Task: estimate the DFT-HSE06 result for PbCuTaS4 (space group I-4).
Answer: computed bandgap 1.46 eV

Q: What does r2SCAN+rVV10 give for CoSn17Se35F (space group Cm)?
A: The computed bandgap is 0.87 eV.

Q: What does DFT-r2SCAN give for La2Au (space group Pnma)?
A: The computed bandgap is 0.00 eV.

Q: What does DFT-r2SCAN give for Th2Rh2Pb (space group C2/c)?
A: The computed bandgap is 0.00 eV.

Task: estimate the DFT-HSE06 result for tetragonal NaAlH4.
Answer: computed bandgap 5.80 eV

Task: estimate the DFT-r2SCAN result for TbNi3CuIn (space group R3m) (remark: 4f levels left out).
Answer: computed bandgap 0.00 eV

Q: What does DFT-HSE06 give for K3RhBr6 (space group P2_1/c)?
A: The computed bandgap is 3.14 eV.

Task: estimate the DFT-r2SCAN result for RaPd2P2 (space group P4/mmm).
Answer: computed bandgap 0.00 eV

Q: What does DFT-PBEsol give for LiSi11BO24 (space group P1)?
A: The computed bandgap is 4.93 eV.

Q: What does DFT-HSE06 give for PbBi2O6 (space group P-31m)?
A: The computed bandgap is 1.25 eV.
As measured, it has an optical gap of 1.92 eV (PbSb2O6 type, diffuse reflectance).

Task: estimate the DFT-HSE06 result for Na2PdP2 (space group Cmcm).
Answer: computed bandgap 0.81 eV

Task: estimate the r2SCAN+rVV10 result for KMgSb (space group P4/nmm).
Answer: computed bandgap 1.72 eV